Simulation summary

According to r²SCAN, LuWO4 [P2/c] ((010) plane strained biaxially by +1.6%) has a longest Lu–neighbour distance in the first coordination sphere of 2.297 Å and an out-of-plane strain normal to (010) of -1.908 %.